Computed values

At the PBEsol level, CrRhF6 (P-31c) shows a me* of 1.70 m_0.
At the LDA level, SbNO (No. 24) (-3% uniaxial strain along [001]) shows a me* of 0.41 m_0.
According to PBEsol, Ga2SSe2 (No. 9) has a me* of 0.17 m_0.
At the HSE06+D3 level, C16H8F6O6S2 (No. 2) (at 1.5 GPa) (remark: doubtful) shows a me* of 2.45 m_0.
According to OFR2, BeCd3S2Se2 (No. 160) has a me* of 0.13 m_0.
According to HSE06+D3(BJ), C2N2Se (No. 61) (on the lattice of C2N2S) has a me* of 1.43 m_0.
According to LDA, C5H6N2O5 (No. 2) (at 2 GPa) (remark: doubtful) has a me* of 3.40 m_0.
According to HSE06, La2STeH2 (No. 164) (+2% uniaxial strain along [1-100]) has a me* of 0.31 m_0.
According to rVV10, C12H8AgN5O3 (No. 5) has a me* of 2.65 m_0.
According to PBEsol, Sr2BiNbO6 (C2/m) has a me* of 0.47 m_0.
At the PBEsol level, GaSbO4 (No. 30) (remark: doubtful) shows a me* of 0.21 m_0.
According to HSE06, Sr3Al3Si2VO14 (No. 150) (remark: doubtful) has a me* of 2.60 m_0.